r2SCAN run on Au6 Mn2 Pt1 (C2/m, no. 12) finished: states at the Fermi level = 0.29 per eV per atom
r2SCAN run on Mn5 Si3 (I4/mcm, no. 140) finished: states at the Fermi level = 0.47 per eV per atom
r2SCAN run on Fe1 Ir1 Sc1 (Imma, no. 74) finished: states at the Fermi level = 0.54 per eV per atom
r2SCAN+rVV10 run on Ba1 Si2 Sr2 Zn2 (R-3m, no. 166) finished: states at the Fermi level = 0.31 per eV per atom
r2SCAN run on Co4 In5 Pd1 (P4/mmm, no. 123) finished: states at the Fermi level = 0.45 per eV per atom
r2SCAN run on As1 Ce6 Mg23 (Fm-3m, no. 225) finished: states at the Fermi level = 0.65 per eV per atom
r2SCAN run on Pd4 Zn2 Zr3 (C2/m, no. 12) finished: states at the Fermi level = 0.64 per eV per atom
r2SCAN run on Bi3 Mn1 Zr5 (P-62m, no. 189) finished: states at the Fermi level = 0.54 per eV per atom